formula & symmetry & theory & elastic stiffness C44 [GPa] & elastic stiffness C55 [GPa] & elastic stiffness C66 [GPa] \\
\hline
orthorhombic Sc₇In₃N₂ & Cmmm & DFT-r2SCAN & 71.9 & 83.9 & 54.0 \\